Computed values

crystal	case	functional	distance from the Pt atom to its nearest neighbour, P (charge -1) [Å]	displacement of the Pt atom from the lattice site (charge -1) [Å]
zinc blende BP	Pt on the B site	r²SCAN	2.18	0.18